According to PBEsol on HSE06 geometries, the zinc-iron pair (Zn_Si–Feᵢ) in diamond cubic Si (charge state -1, total spin 3/2, approximate point group C3v) has a N↑ − N↓ summed over all Fe atoms of 2.24 electrons, a N↑ − N↓ summed over all Si atoms of 0.66 electrons and a N↑ − N↓ summed over all Zn atoms of 0.10 electrons.